When monoclinic sodium hafnium vanadium nitride Na₂Hf₄V₃N₉ in C2/m, No. 12 (double counting: fixed, bands: pbesol, kelvin: 600) is calculated with PBEsol+DMFT at 600 K with a fixed double counting, the relative DMFT spectral weight of the magnetic ions at the poorer gap edge (taken as 0 for no gap or a gap set by a wide band) is 0.00 %.
When tetragonal silver rhodium fluoride Ag₂RhF₆ in P4₂/mnm, No. 136 is calculated with r2SCAN meta-GGA, the enthalpy of formation is -1.54 eV/atom.
When monoclinic zirconium tin germanide ZrSnGe in C2/m, No. 12 is calculated with DFT (PBEsol), the enthalpy of formation is -0.58 eV/atom.
We ran r2SCAN meta-GGA on triclinic hafnium molybdenum oxide HfMo₂O₅ in P1̄, No. 2 and found that its crystal density is 8.33 g/cm³, its formation energy with respect to competing phases is 52 meV atom⁻¹ and its cohesive energy per atom is 6.54 eV/atom.
We ran r2SCAN+U on triclinic iron gallium oxide Fe₂₁Ga₇O₄₀ in P1̄, No. 2 and found that its enthalpy of formation is -1.77 eV/atom.
When orthorhombic ScTiSbO₆ in P2₁2₁2, No. 18 is calculated with r2SCAN+rVV10, the atomic volume is 11.2 Å3/atom.
When orthorhombic niobium vanadium oxide Nb₂VO₅ in Pca2₁, No. 29 is calculated with r2SCAN+U, the atomic volume is 11.5 Å3/atom.
When orthorhombic Au₂Ga intermetallic in Pnma, No. 62 is calculated with r2SCAN meta-GGA, the calculated band gap is 0.00 eV.
We ran r2SCAN+rVV10 on triclinic In₂VAsSe₆ in P1, No. 1 (remark: the magnetic order is undecided) and found that its largest atom-resolved magnetic moment is 1.30 Bohr magnetons, its volume magnetization μ0M is 0.05 T, its magnitude of the spin polarization at the Fermi level is 34 % and its lowest energy among non-FM spin configurations, referenced to FM is 0.0 meV per magnetic atom.
We ran r2SCAN+U on FeSc3O6 in P1 and found that its enthalpy of formation is -3.36 eV/atom.
When orthorhombic iron oxide Fe₄O₅ in Cmcm, No. 63 (double counting: fixed, bands: pbesol, kelvin: 600) is calculated with PBEsol+DMFT at 600 K with a fixed double counting, paramagnetic, the DMFT gap in the paramagnetic phase is 0.0 eV, the maximum persistent local magnetic moment along one axis in the paramagnetic state (DMFT) is 4.05 Bohr magnetons and the largest DMFT instantaneous local moment m_inst along the spin quantisation axis is 4.11 Bohr magnetons.
When monoclinic BiRuO₃(OH)₂ in Cc, No. 9 is calculated with r2SCAN meta-GGA, the total magnetic moment per atom is 0.00 Bohr magnetons per atom.
We ran r2SCAN+U on orthorhombic beryllium manganese oxide Be₂MnO₃ in Pna2₁, No. 33 and found that its total magnetic moment per atom is 0.00 Bohr magnetons per atom.
When BaTa2Se2S2 in Pmm2 is calculated with r2SCAN+rVV10, the bulk modulus K is 78 GPa.
We ran r2SCAN meta-GGA on CuIrO2 in P-6m2 and found that its total magnetic moment per atom is 0.00 Bohr magnetons per atom.
We ran r2SCAN meta-GGA on the (211) surface of TaMnAl in Imma and found that its surface energy per unit area is 2.37 J/m^2.